DFT results

Within PBE0-D3(BJ)/SMD//B3LYP-D4, HF-mediated Sn–O bond scission in the SnO₂ model cluster Sn(OH)₃-OSn(OH)₃ in water (4 extra explicit H2O, [etchant] = 1 M, incoming ligand coordinates to the metal first) (remark: this method missed its lab check; the metal has fewer neighbors than in many solids, so may react far more easily than its film; the metal may hold too few waters; ωB97M-V's barriers on metals are below measured ones; forms with a further bridge, which can be much lower, were left out) is found to have a Gibbs energy barrier at 25 °C (largest rise from the reactants or any minimum reached first) of 54.8 kJ/mol and a log10 of the Eyring rate per bond in s⁻¹ (25 °C, 1 mol/L of etchant) of 3.2. An O atom (bonded to 2 Ta of the surface; one of 2 alike) of reacted O3 (split into 3 × O (on Ta)) on distorted cubic TaN(100) without adsorbates (adsorbed at a surface density of 0.65 × 10¹⁴ per cm²) was studied in PBEsol ΔSCF on r2SCAN+rVV10 geometries (remark: its lab check passed, but had no case like this; the thin slab distorts; the surface is metastable, as it has a lower form; the slab is probably too thin, so it may be 0.4 eV off; other products may be lower), where its core-level O 1s binding energy (from the Fermi level, calibrated to one measured line) equals 530.26 eV.